{"formula": "Mn3CrAl4B4", "sg": "Cm", "xc": "HSE06 hybrid DFT", "volume [Å³ per atom]": 10.9}